Within rev-vdW-DF2, the reaction Sc(CH3NCH2)* → Sc* + CH3NCH2* on Al/Sc-terminated Al3Sc(111) (remark: the saddle is mainly another motion than the bond's breaking) is found to have a Sc-N distance in the transition state (breaking bond) of 2.21 Å, a magnitude of the transition state's imaginary frequency (rigid slab) of 34 cm-1, a net Bader charge on the adsorbate in the transition state of -0.47 e and a zero-point correction to the forward barrier of -0.03 eV.